Computed values

Within r2SCAN on r2SCAN+rVV10 geometries, a surface Ru atom (bonded to 9 Ru, and to O of the adsorbate; 1.2 Å below the adsorbate-free surface's top heavy atom) beside intact adsorbed SiMe3(OH) on Ru(0001), with a quarter layer of O in hcp hollows (2×2) (coverage 0.99 per nm²) is found to have a Ru Bader charge (ground state) of 0.15 e and a q$_{Bader}$(Ru) with the core hole (hole charge included) of -0.14 e.